DFT results

Q: What does r2SCAN+rVV10 give for trigonal CsKPbCl6 [P312]?
A: The effective mass of conduction electrons within the a–b plane is 2.6 m_e and the effective mass of electrons along the crystallographic c axis is 1.9 m_e.

Q: What does r2SCAN+rVV10 give for triclinic C12H8O14Sr2 [P-1]?
A: The effective electron mass at 3° to the [101] direction is 2.6 m_e and the effective electron mass at 13° to the [1−1−1] direction is 43 m_e.

Q: What does DFT (r2SCAN) give for Li2ScCl5 [Cmcm]?
A: The electron effective mass m_e* along the a direction is 1.1 m_e, the b-axis electron effective mass is 4.7 m_e and the effective mass of electrons along the crystallographic c axis is 16 m_e.

Task: estimate the DFT (r2SCAN) result for orthorhombic Sc2S3 (scandium sesquisulfide) [Fddd].
Answer: b-axis electron effective mass 0.43 m_e, electron effective mass m_e* along the a direction 0.55 m_e and effective mass of electrons along the crystallographic c axis 0.65 m_e

Task: estimate the r2SCAN+rVV10 result for rhombohedral NaScTe2 [R-3m].
Answer: effective mass of conduction electrons within the a–b plane 0.55 m_e and effective mass of electrons along the crystallographic c axis 1.1 m_e

Task: estimate the r2SCAN+rVV10 result for orthorhombic Cd2ZnSe3 [Imm2].
Answer: b-axis electron effective mass 0.11 m_e, electron effective mass m_e* along the a direction 0.11 m_e and effective mass of electrons along the crystallographic c axis 0.11 m_e

Q: What does DFT (r2SCAN) give for monoclinic LiCuSnS3 [P2_1/m]?
A: The b-axis electron effective mass is 0.27 m_e, the effective electron mass at 6° to the [10−1] direction is 1.3 m_e and the effective electron mass at 15° to the [101] direction is 1.8 m_e.

Q: What does r2SCAN+rVV10 give for C12H14N2O [P21]?
A: The b-axis electron effective mass is 2.1 m_e and the electron effective mass m_e* along the a direction is 4.1 m_e.

Task: estimate the r2SCAN+U result for monoclinic NaYCoWO6 [P2_1].
Answer: b-axis electron effective mass 4.5 m_e and m_e* (4° from [100]) 12 m_e

Q: What does r2SCAN+rVV10 give for trigonal Ba3Mg2Cu2Sb4 [P-3m1]?
A: The effective mass of conduction electrons within the a–b plane is 0.62 m_e and the effective mass of electrons along the crystallographic c axis is 1.4 m_e.

Q: What does r2SCAN+rVV10 give for tetragonal Cs2ReI2Br4 [I4/mmm]?
A: The effective mass of conduction electrons within the a–b plane is 3.4 m_e and the effective mass of electrons along the crystallographic c axis is 11 m_e.

Q: What does r2SCAN+rVV10 give for orthorhombic OsOF3 [Cmcm]?
A: The effective mass of electrons along the crystallographic c axis is 0.23 m_e and the b-axis electron effective mass is 2.3 m_e.